DFT results

crystal & system & theory & remark & result \\
\hline
low-density amorphous InGaZnO$_{4}$ (5.24 g/cm³) & Ga atom (bonded to 4 O; 3.42 Å from the defect) at an O vacancy holding one H (charge -1; as H on metal; the missing O was bonded to 1 In, 1 Ga and 1 Zn; nearest metals Ga at 1.8 Å, Zn at 2.1 Å, In at 2.3 Å, Zn at 2.9 Å and Zn at 3.2 Å) & r2SCAN & not checked against measurements; a learned potential made the glass; it may ionize in a larger cell; metals trap two of the electrons, and in HSE06 such forms are almost never as stable as charge +1; without the cell's charged background, about 0.2 eV higher per unit of positive charge; with the core hole its sign may differ & initial-state Ga 1s binding-energy shift (relative to its element's mean in the defect-free film) -0.15 eV; initial-state Ga 1s binding-energy shift (relative to the same atom without the defect) 0.01 eV \\
a-In–Ga–Zn–O with cation ratio In:Ga:Zn = 1:4:1 & Ga atom (bonded to 4 O; 2.77 Å from the defect) at an O vacancy (charge +2; the missing O was bonded to 1 In and 2 Ga; nearest metals In at 2.2 Å, Ga at 2.7 Å, Ga at 2.8 Å, In at 3.3 Å and Ga at 3.5 Å) & r2SCAN & not checked against measurements; a learned potential made the glass; without the cell's charged background, about 0.2 eV higher per unit of positive charge; with the core hole its sign may differ & initial-state Ga 1s binding-energy shift (relative to its element's mean in the defect-free film) 0.93 eV; initial-state Ga 1s binding-energy shift (relative to the same atom without the defect) 0.75 eV \\
a-In–Ga–Zn–O with cation ratio In:Ga:Zn = 1:3:2 & Ga atom (bonded to 4 O; 3.75 Å from the defect) at interstitial H (charge -1; as H on metal; nearest metals Ga at 1.6 Å, Ga at 2.5 Å, Zn at 2.8 Å, Zn at 2.9 Å and Zn at 3.4 Å) & r2SCAN & not checked against measurements; a learned potential made the glass; usually not the lowest form at this charge; includes a lasting rearrangement of the glass; without the cell's charged background, about 0.2 eV higher per unit of positive charge; with the core hole its sign may differ & initial-state Ga 1s binding-energy shift (relative to its element's mean in the defect-free film) -0.21 eV; initial-state Ga 1s binding-energy shift (relative to the same atom without the defect) -0.06 eV \\
amorphous In-Ga oxide (In:Ga = 3:1) & Ga atom (bonded to 4 O; 3.62 Å from the defect) at interstitial H (charge -1; as a hydroxyl; nearest metals In at 2.4 Å, In at 2.5 Å, In at 2.6 Å, Ga at 2.9 Å and In at 2.9 Å) & r2SCAN & not checked against measurements; a learned potential made the glass; it may ionize in a larger cell; metals trap two of the electrons, and in HSE06 such forms are almost never as stable as charge +1; without the cell's charged background, about 0.2 eV higher per unit of positive charge; with the core hole its sign may differ & initial-state Ga 1s binding-energy shift (relative to its element's mean in the defect-free film) 0.10 eV; initial-state Ga 1s binding-energy shift (relative to the same atom without the defect) 0.04 eV \\
amorphous Ga$_{2}$O$_{3}$ & Ga atom (neighbours O at 1.83, 1.86, 1.88 and 1.95 Å; nearest metal Ga at 3.00 Å; 1.92 Å from the defect) at an O vacancy (charge +2; the missing O was bonded to 4 Ga; nearest metals Ga at 1.9 Å, Ga at 2.1 Å, Ga at 2.4 Å, Ga at 2.6 Å and Ga at 3.1 Å) & r2SCAN & not checked against measurements; a learned potential made the glass; without the cell's charged background, about 0.2 eV higher per unit of positive charge; with the core hole its sign may differ & initial-state Ga 1s binding-energy shift (relative to its element's mean in the defect-free film) 0.49 eV; initial-state Ga 1s binding-energy shift (relative to the same atom without the defect) 0.43 eV \\
amorphous Ga-Zn oxide (Ga:Zn = 2:1) & Ga atom (bonded to 4 O; 3.72 Å from the defect) at an O vacancy holding one H (charge +1; as H on metal; the missing O was bonded to 2 Ga and 1 Zn; nearest metals Ga at 1.8 Å, Zn at 2.2 Å, Ga at 2.8 Å, Ga at 3.1 Å and Ga at 3.3 Å) & r2SCAN & not checked against measurements; a learned potential made the glass; without the cell's charged background, about 0.2 eV higher per unit of positive charge; with the core hole its sign may differ & initial-state Ga 1s binding-energy shift (relative to its element's mean in the defect-free film) -0.04 eV; initial-state Ga 1s binding-energy shift (relative to the same atom without the defect) -0.26 eV \\
a-In–Ga–Zn–O with cation ratio In:Ga:Zn = 1:2:1 & Ga atom (bonded to 5 O; 3.72 Å from the defect) at interstitial H (charge -1; as a hydroxyl; nearest metals Ga at 2.4 Å, In at 2.5 Å, Ga at 3.0 Å, In at 3.3 Å and Ga at 3.3 Å) & r2SCAN & not checked against measurements; a learned potential made the glass; metals trap two of the electrons, and in HSE06 such forms are almost never as stable as charge +1; includes a lasting rearrangement of the glass; without the cell's charged background, about 0.2 eV higher per unit of positive charge; with the core hole its sign may differ & initial-state Ga 1s binding-energy shift (relative to its element's mean in the defect-free film) -0.28 eV; initial-state Ga 1s binding-energy shift (relative to the same atom without the defect) -0.03 eV \\
amorphous In-Ga oxide (In:Ga = 1:1) & Ga atom (bonded to 4 O; 3.67 Å from the defect) at an O vacancy (charge +2; the missing O was bonded to 2 In and 1 Ga; nearest metals In at 2.1 Å, Ga at 2.5 Å, In at 2.6 Å, In at 3.2 Å and In at 3.3 Å) & r2SCAN & not checked against measurements; a learned potential made the glass; includes a lasting rearrangement of the glass; without the cell's charged background, about 0.2 eV higher per unit of positive charge; with the core hole its sign may differ & initial-state Ga 1s binding-energy shift (relative to its element's mean in the defect-free film) 0.21 eV; initial-state Ga 1s binding-energy shift (relative to the same atom without the defect) 0.00 eV \\
amorphous Ga-Zn oxide (Ga:Zn = 1:1) & Ga atom (bonded to 4 O; 2.49 Å from the defect) at interstitial H (charge -1; as a hydroxyl; nearest metals Ga at 2.5 Å, Ga at 2.5 Å, Zn at 2.5 Å, Zn at 2.6 Å and Zn at 2.8 Å) & r2SCAN & not checked against measurements; a learned potential made the glass; metals trap two of the electrons, and in HSE06 such forms are almost never as stable as charge +1; without the cell's charged background, about 0.2 eV higher per unit of positive charge; with the core hole its sign may differ & initial-state Ga 1s binding-energy shift (relative to its element's mean in the defect-free film) 0.27 eV; initial-state Ga 1s binding-energy shift (relative to the same atom without the defect) -0.31 eV \\
a-In–Ga–Zn–O with cation ratio In:Ga:Zn = 3:2:1 & Ga atom (bonded to 4 O; 3.95 Å from the defect) at an O vacancy (charge 0; the missing O was bonded to 3 In and 1 Ga; nearest metals In at 1.4 Å, Ga at 2.1 Å, In at 2.3 Å, In at 2.6 Å and Zn at 3.3 Å) & r2SCAN & not checked against measurements; a learned potential made the glass; it may ionize in a larger cell; with the core hole its sign may differ & initial-state Ga 1s binding-energy shift (relative to its element's mean in the defect-free film) 0.34 eV; initial-state Ga 1s binding-energy shift (relative to the same atom without the defect) 0.28 eV \\
a-In–Ga–Zn–O with cation ratio In:Ga:Zn = 2:1:1 & Ga atom (neighbours O at 1.79, 1.85, 1.87 and 1.88 Å; nearest metal In at 2.99 Å), quenched sample no. 7, free of defects & r2SCAN & not checked against measurements; a learned potential made the glass & initial-state Ga 1s binding-energy shift (relative to its element's mean in the defect-free film) -0.10 eV \\
amorphous Ga-Zn-O with Ga:Zn = 5:1 & Ga atom (bonded to 4 O; 3.04 Å from the defect) at an O vacancy (charge +2; the missing O was bonded to 2 Ga and 2 Zn; nearest metals Ga at 2.2 Å, Ga at 2.4 Å, Zn at 2.5 Å, Zn at 2.7 Å and Ga at 3.0 Å) & r2SCAN & not checked against measurements; a learned potential made the glass; includes a lasting rearrangement of the glass; without the cell's charged background, about 0.2 eV higher per unit of positive charge; with the core hole its sign may differ & initial-state Ga 1s binding-energy shift (relative to its element's mean in the defect-free film) 0.65 eV; initial-state Ga 1s binding-energy shift (relative to the same atom without the defect) 0.45 eV \\
a-In–Ga–Zn–O with cation ratio In:Ga:Zn = 2:1:2 & Ga atom (with a share of the trapped electrons; neighbours O at 1.88, 1.90 and 1.92 Å; nearest metal In at 2.59 Å; 2.57 Å from the defect) at an O vacancy holding one H (charge -1; as H on metal; the missing O was bonded to 2 Ga and 1 Zn; nearest metals Zn at 1.7 Å, Ga at 1.8 Å, Ga at 2.6 Å, Zn at 2.9 Å and In at 3.2 Å) & r2SCAN & not checked against measurements; a learned potential made the glass; it may ionize in a larger cell; metals trap two of the electrons, and in HSE06 such forms are almost never as stable as charge +1; includes a lasting rearrangement of the glass; without the cell's charged background, about 0.2 eV higher per unit of positive charge; with the core hole its sign may differ & initial-state Ga 1s binding-energy shift (relative to its element's mean in the defect-free film) 0.15 eV; initial-state Ga 1s binding-energy shift (relative to the same atom without the defect) -0.03 eV \\